DFT results

r2SCAN + T-matrix and Boltzmann transport run on AlN, sulfur at the nitrogen position, +1 charge state, 1 × 10²⁰ defects per cm³, excluding scattering by free carriers, isotropic average (remark: this method missed its lab check on dopants that give free carriers; the defect's scattering is probably a little low) finished: phonon thermal conductivity at room temperature with mean free paths limited to 20 nm by boundary scattering = 29.3 W/m-K, phonon thermal conductivity at room temperature with mean free paths limited to 100 nm by boundary scattering = 63.0 W/m-K, phonon thermal conductivity at room temperature with mean free paths limited to 1000 nm by boundary scattering = 116 W/m-K
r2SCAN + T-matrix and Boltzmann transport run on 4H-SiC, antimony at the carbon position, 4H, hex. C site, net charge +1, 1E+20 defects/cc, excl. free-carrier scattering (remark: this method missed its lab check on dopants that give free carriers; the defect's scattering is probably a little low) finished: phonon thermal conductivity normal to the c-axis at room temperature = 152 W/m-K, κ_L ∥ c at room temperature = 135 W/m-K
r2SCAN + T-matrix and Boltzmann transport run on monoclinic HfO2, silicon at the hafnium position, neutral, Si relaxed off the site, 1e20 defects/cm³, axes a < b < c (remark: this method missed its lab check; the host's anharmonic force constants fit less well than usual) finished: lattice thermal conductivity κ_lat in the [100] direction at room temperature = 9.82 W/m-K, κ_L along b at room temperature = 10.7 W/m-K, lattice contribution to the thermal conductivity normal to both the a and b axes at room temperature = 8.55 W/m-K
r2SCAN + T-matrix and Boltzmann transport run on Ge, nickel interstitial, electrically neutral (remark: this method missed its lab check; rough, as an atom is too loosely held to be harmonic) finished: κ_ph (T = 300 K, n_def = 1 × 10¹⁷ cm⁻³) = 60.3 W/m-K, lattice thermal conductivity (LTC) with 1 × 10^18 defects/cm^3 at room temperature = 59.9 W/m-K, lattice thermal conductivity at room temperature for a defect concentration of 1 × 10¹⁹ cm⁻³ = 56.1 W/m-K, lattice heat conductivity for 1 × 10²⁰ defects per cubic centimetre at room temperature = 41.2 W/m-K, phonon thermal conductivity at room temperature and a defect density of 1 × 10²¹ cm⁻³ = 21.4 W/m-K
HSE06 (partly with r2SCAN force constants) + T-matrix and Boltzmann transport run on wurtzite ZnO in P63mc, Cd on Zn's site, neutral, 1e20 defects/cm³ (remark: the same calculation in r2SCAN missed its lab check) finished: phonon thermal conductivity normal to the c-axis at room temperature = 38.1 W/m-K, κ_L ∥ c at room temperature = 39.8 W/m-K
r2SCAN + T-matrix and Boltzmann transport run on GaAs, yttrium at the gallium position, neutral, defect concentration 1 × 10²⁰ cm⁻³ (remark: this method missed its lab check) finished: phonon thermal conductivity at room temperature with mean free paths limited to 20 nm by boundary scattering = 5.55 W/m-K, phonon thermal conductivity at room temperature with mean free paths limited to 100 nm by boundary scattering = 10.2 W/m-K, phonon thermal conductivity at room temperature with mean free paths limited to 1000 nm by boundary scattering = 15.6 W/m-K
r2SCAN + T-matrix and Boltzmann transport run on beta-Ga2O3 in C2/m, C on O's site, threefold (two tetrahedral Ga neighbors) O site, neutral, C relaxed off the site, 1e20 defects/cm³, averaged over directions (remark: this method missed its lab check) finished: κ_L (300 K, defect mass perturbation only) = 18.7 W/m-K, lattice thermal conductivity at room temperature with defect scattering from force-constant changes only = 16.6 W/m-K
PBEsol (partly with r2SCAN force constants) + T-matrix and Boltzmann transport run on α-Al2O3 in No. 167, nitrogen at the oxygen position, neutral defect, S = 1/2, concentration 1 × 10²⁰ cm⁻³, directionally averaged (remark: the same calculation in r2SCAN missed its lab check; leaves out scattering by the defect's spin or reorientation) finished: phonon thermal conductivity at room temperature with mean free paths limited to 20 nm by boundary scattering = 12.3 W/m-K, phonon thermal conductivity at room temperature with mean free paths limited to 100 nm by boundary scattering = 20.6 W/m-K, phonon thermal conductivity at room temperature with mean free paths limited to 1000 nm by boundary scattering = 30.1 W/m-K
HSE06 (partly with r2SCAN force constants) + T-matrix and Boltzmann transport run on MgO, zirconium at the magnesium position, 1E20 defects/cc, defect charge +2, free-carrier scattering off (remark: the same calculation in r2SCAN missed its lab check on dopants that give free carriers) finished: κ_L (300 K, defect mass perturbation only) = 45.4 W/m-K
PBEsol (partly with r2SCAN force constants) + T-matrix and Boltzmann transport run on zinc-blende GeSi in F-43m, Sb on Ge's site, ordered model, charge +1, no free-carrier scattering (remark: the same calculation in r2SCAN missed its lab check on dopants that give free carriers; the real, disordered material conducts heat much less well) finished: κ_ph (T = 300 K, n_def = 1 × 10¹⁷ cm⁻³) = 109 W/m-K, lattice thermal conductivity (LTC) with 1 × 10^18 defects/cm^3 at room temperature = 108 W/m-K, lattice thermal conductivity at room temperature for a defect concentration of 1 × 10¹⁹ cm⁻³ = 99.9 W/m-K, lattice heat conductivity for 1 × 10²⁰ defects per cubic centimetre at room temperature = 67.9 W/m-K, phonon thermal conductivity at room temperature and a defect density of 1 × 10²¹ cm⁻³ = 30.2 W/m-K
r2SCAN + T-matrix and Boltzmann transport run on ZnInGaO4 in R3m, Na on Zn's site, ordered model, charge -1, no free-carrier scattering, 1e20 defects/cm³, averaged over directions (remark: this method missed its lab check on dopants that give free carriers; the defect's scattering is probably a little low; the change in the bonds probably reaches beyond the atoms calculated; the real, disordered material conducts heat much less well) finished: lattice thermal conductivity at room temperature with defect scattering from force-constant changes only = 22.4 W/m-K
HSE06 (partly with r2SCAN force constants) + T-matrix and Boltzmann transport run on β-Si3N4, arsenic at the nitrogen position, N(6h) site, q = +2, off-site As resembling an interstitial-vacancy pair, phonon-electron scattering neglected, directionally averaged (remark: the same calculation in r2SCAN missed its lab check on dopants that give free carriers; the defect's scattering is probably a little low; rough, as it's largely extrapolated to long waves; this method makes the pure crystal's conductivity far too high) finished: phonon thermal conductivity at room temperature and a defect density of 1 × 10²¹ cm⁻³ = 20.6 W/m-K
r2SCAN + T-matrix and Boltzmann transport run on Si, niobium on a lattice site, charge state +1, off-center Nb, free-carrier scattering neglected (remark: this method missed its lab check on dopants that give free carriers; rough, as it's largely extrapolated to long waves) finished: phonon thermal conductivity at room temperature and a defect density of 1 × 10²¹ cm⁻³ = 22.5 W/m-K
HSE06 (partly with r2SCAN force constants) + T-matrix and Boltzmann transport run on InAs, carbon at the arsenic position, 1E20 defects/cc, defect charge -1, free-carrier scattering off (remark: the same calculation in r2SCAN missed its lab check on dopants that give free carriers; the defect's scattering is probably a little low) finished: phonon thermal conductivity at room temperature with mean free paths limited to 20 nm by boundary scattering = 2.93 W/m-K, phonon thermal conductivity at room temperature with mean free paths limited to 100 nm by boundary scattering = 6.29 W/m-K, phonon thermal conductivity at room temperature with mean free paths limited to 1000 nm by boundary scattering = 13.1 W/m-K
HSE06 (partly with r2SCAN force constants) + T-matrix and Boltzmann transport run on BN in No. 216, phosphorus at the boron position, 1E20 defects/cc, defect charge +2, free-carrier scattering off (remark: the same calculation in r2SCAN missed its lab check on dopants that give free carriers; the defect's scattering is probably a little low) finished: lattice thermal conductivity at room temperature with defect scattering from force-constant changes only = 798 W/m-K
HSE06 (partly with r2SCAN force constants) + T-matrix and Boltzmann transport run on InP, fluorine interstitial, 1E20 defects/cc, defect charge -1, free-carrier scattering off (remark: the same calculation in r2SCAN missed its lab check on dopants that give free carriers; the defect's scattering is probably a little low) finished: κ_lat at room temperature with defect-induced IFC changes alone (defect mass set to zero) = 40.8 W/m-K